Calculated properties

## Hf1 Sc1 Zn4 in P6_3mc
HSE06 results
mean atomic volume: 16.8 Å³ per atom